Computed values

Task: estimate the GGA-PBEsol result for ordered In₀.₅Ga₀.₅P₀.₅As₀.₅ (P3m1) (+0.5% biaxial strain in the (11-20) plane).
Answer: ΔE vs. the undeformed cell 0.471 meV/atom and average in-plane stress (tensile positive) 0.694 GPa

Q: What does PBE+D3(BJ) give for Cd2Zr2P3Cl3 (C2/m) (+2% uniaxial strain along [001])?
A: The ΔE vs. the undeformed cell is 2.032 meV/atom and the σ (uniaxial, tension positive) is 1.472 GPa.

Task: estimate the GGA-PBEsol result for the scandium zinc indium oxide ScZnInO₄ (R3m) (+1.5% biaxial strain in the (0001) plane).
Answer: ΔE vs. the undeformed cell 5.171 meV/atom and average in-plane stress (tensile positive) 4.446 GPa

Task: estimate the r2SCAN meta-GGA result for the potassium lanthanum zirconium oxide KLaZr₂O₆ (I-42m) (+2.4% biaxial strain in the (001) plane, other dimensions held) (remark: doubtful: two programs disagree under PBEsol).
Answer: ΔE vs. the undeformed cell 16.55 meV/atom

Q: What does PET-MAD-S 1.6+D3(BJ) (machine-learned potential) give for the potassium silver aluminum chloride K₂AgAlCl₆ (Fm-3m) (+1.6% biaxial strain in the (001) plane)?
A: The ΔE vs. the undeformed cell is 2.445 meV/atom and the average in-plane stress (tensile positive) is 0.938 GPa.

Task: estimate the GGA-PBE result for rutile GeO₂ (+2.4% biaxial strain in the (001) plane, other dimensions held).
Answer: ΔE vs. the undeformed cell 11.61 meV/atom and average in-plane stress (tensile positive) 7.843 GPa

Task: estimate the GGA-PBEsol result for Si5C3Ge2 (Cm) (+3.6% uniaxial strain along [001], other dimensions held) (remark: doubtful).
Answer: ΔE vs. the undeformed cell 13.21 meV/atom

Q: What does PET-OMat-S (machine-learned potential) give for laffittite (AgHgAsS₃) (+1% biaxial strain in the (001) plane)?
A: The ΔE vs. the undeformed cell is 0.934 meV/atom and the average in-plane stress (tensile positive) is 0.625 GPa.